{"compound": "ScCu4Sn", "space_group": "I-4m2", "system": "no spin", "method": "r²SCAN", "formation enthalpy [eV/atom]": -0.2}
{"compound": "BeGeAsP", "space_group": "#9", "system": "palladium substitutional on germanium (Pd_Ge)", "method": "r2SCAN, against HSE06's band edges", "donor ionization energy [eV]": 1.05, "acceptor CTL w.r.t. VBM [eV]": 0.73, "deepest defect transition level, from the nearer of the VBM and CBM [eV]": 0.66}
{"compound": "CaZr3N4", "space_group": "#221", "method": "r²SCAN", "bulk modulus [GPa]": 229}
{"compound": "CdInSbTe (11-20)", "space_group": "#160", "method": "r2SCAN+rVV10", "surface energy per unit area [J/m^2]": 0.5}
{"compound": "HgCdTe2", "space_group": "R3m", "system": "interstitial Ne", "method": "r2SCAN+rVV10", "binding energy Eb of one inserted Ne atom [eV]": -0.40, "volume occupied by a single inserted Ne atom [Å3]": 8.6, "net cell magnetic moment change ΔM for one added Ne atom [Bohr magnetons]": 0.00}
{"compound": "Cd4TeS3", "space_group": "#121", "method": "HSE06", "theoretical E_gap [eV]": 1.8}
{"compound": "V2Cr2C3 (130)", "space_group": "#63", "method": "r²SCAN", "work function Φ [eV]": 4.3}
{"compound": "Zr2Zn3Al", "space_group": "R-3m", "method": "r2SCAN+rVV10", "shear modulus G [GPa]": 77, "E [GPa]": 190}
{"compound": "ZnZr6N4 (130)", "space_group": "#63", "method": "RPBE", "O adsorption energy (RPBE) [eV]": -2.687}
{"compound": "ZrCuP2", "space_group": "P4/nmm", "method": "r²SCAN", "bulk modulus [GPa]": 141}
{"compound": "Co5Ga6", "space_group": "#71", "method": "PBEsol", "shear modulus G [GPa]": 86, "E [GPa]": 223}
{"compound": "Pt5ZnP (111)", "space_group": "#123", "method": "r²SCAN", "work function Φ [eV]": 5.2}
{"compound": "Cs3Bi2I6Cl3 (10-11)", "space_group": "#164", "method": "r2SCAN+rVV10", "surface energy per unit area [J/m^2]": 0.2}
{"compound": "YZrN2", "space_group": "R-3m", "method": "r²SCAN", "cell volume per atom [Å³ per atom]": 13}
{"compound": "SrMg2Sb2", "space_group": "#164", "method": "HSE06", "theoretical minimum direct energy gap [eV]": 2.21, "theoretical SOC-corrected band gap [eV]": 1.27}
{"compound": "CdAlON", "space_group": "#29", "method": "r²SCAN", "magnetization M [Bohr magnetons per atom]": 0.0}